Calculated properties

cubic Nb<sub>6</sub>RuPd (space group Pm-3), (100) facet by DFT-r2SCAN → non-dissociative H<sub>2</sub>O adsorption energy with the r2SCAN functional -0.96 eV
hexagonal Pd<sub>2</sub>Ge, (11-21) facet by DFT-r2SCAN → non-dissociative H<sub>2</sub>O adsorption energy with the r2SCAN functional -0.30 eV
orthorhombic Ti<sub>2</sub>Nb<sub>3</sub>C<sub>5</sub> (space group Immm), (001) facet by DFT-r2SCAN → non-dissociative H<sub>2</sub>O adsorption energy with the r2SCAN functional -0.64 eV
hexagonal Tc<sub>3</sub>Ni (space group P6<sub>3</sub>/mmc), (0001) facet by DFT-r2SCAN → non-dissociative H<sub>2</sub>O adsorption energy with the r2SCAN functional -0.49 eV
tetragonal HfIn (space group P4/mmm), (101) facet by DFT-r2SCAN → non-dissociative H<sub>2</sub>O adsorption energy with the r2SCAN functional -0.82 eV
Ru4Al3B2 (space group P4/mmm), (110) surface by DFT-r2SCAN → non-dissociative H<sub>2</sub>O adsorption energy with the r2SCAN functional -0.70 eV
orthorhombic TiNi<sub>2</sub>B<sub>4</sub> (space group Immm), (001) facet by DFT-r2SCAN → non-dissociative H<sub>2</sub>O adsorption energy with the r2SCAN functional -0.54 eV
tetragonal HfAu<sub>2</sub> (space group I4/mmm), (110) facet by DFT-r2SCAN → non-dissociative H<sub>2</sub>O adsorption energy with the r2SCAN functional -1.22 eV
rhombohedral InGe<sub>6</sub>Se<sub>8</sub> (space group R-3), (0001) facet by DFT-r2SCAN → non-dissociative H<sub>2</sub>O adsorption energy with the r2SCAN functional -0.27 eV
tetragonal Ni<sub>5</sub>GeSi (space group P4/mmm), (112) facet by DFT-r2SCAN → non-dissociative H<sub>2</sub>O adsorption energy with the r2SCAN functional -0.60 eV
rhombohedral Zr<sub>2</sub>Ti<sub>2</sub>C<sub>3</sub> (space group R-3m), (0001) facet by DFT-r2SCAN → non-dissociative H<sub>2</sub>O adsorption energy with the r2SCAN functional -0.71 eV
hexagonal MoRu<sub>3</sub> (space group P-6m2), (0001) facet by DFT-r2SCAN → non-dissociative H<sub>2</sub>O adsorption energy with the r2SCAN functional -0.51 eV
tetragonal ordered In<sub>0.25</sub>Ga<sub>0.75</sub>As (space group I-42m), (102) facet by DFT-r2SCAN → non-dissociative H<sub>2</sub>O adsorption energy with the r2SCAN functional -0.83 eV
orthorhombic Mn<sub>3</sub>B (space group Cmcm), (010) facet by DFT-r2SCAN → non-dissociative H<sub>2</sub>O adsorption energy with the r2SCAN functional -0.55 eV
tetragonal TaNb<sub>2</sub>Mo<sub>2</sub> (space group I4/mmm), (110) facet by DFT-r2SCAN → non-dissociative H<sub>2</sub>O adsorption energy with the r2SCAN functional -0.68 eV
orthorhombic Sc<sub>2</sub>Ta<sub>3</sub>Ge<sub>4</sub> (space group Pnma), (010) facet by DFT-r2SCAN → non-dissociative H<sub>2</sub>O adsorption energy with the r2SCAN functional -1.10 eV
TaNb3C4 (space group Cmmm), (201) surface by DFT-r2SCAN → non-dissociative H<sub>2</sub>O adsorption energy with the r2SCAN functional -0.61 eV
Nb2C (space group P-3m1), (01-11) surface by DFT-r2SCAN → non-dissociative H<sub>2</sub>O adsorption energy with the r2SCAN functional -0.79 eV
MgZr2 (space group R-3m), (0001) surface by DFT-r2SCAN → non-dissociative H<sub>2</sub>O adsorption energy with the r2SCAN functional -0.81 eV
tetragonal NbNi<sub>4</sub> (space group I4/m), (121) facet by DFT-r2SCAN → non-dissociative H<sub>2</sub>O adsorption energy with the r2SCAN functional -0.96 eV
zircon-type neodymium chromate(V), (100) facet by DFT-r2SCAN → non-dissociative H<sub>2</sub>O adsorption energy with the r2SCAN functional -0.77 eV
hexagonal V<sub>2</sub>Cu<sub>3</sub>Sb<sub>4</sub> (space group P6<sub>3</sub>/mmc), (11-20) facet by DFT-r2SCAN → non-dissociative H<sub>2</sub>O adsorption energy with the r2SCAN functional -0.82 eV
orthorhombic HfZrIr (space group Fmmm), (311) facet by DFT-r2SCAN → non-dissociative H<sub>2</sub>O adsorption energy with the r2SCAN functional -1.07 eV
orthorhombic Sc<sub>3</sub>Co<sub>2</sub>Ga<sub>9</sub> (space group Immm), (001) facet by DFT-r2SCAN → non-dissociative H<sub>2</sub>O adsorption energy with the r2SCAN functional -0.96 eV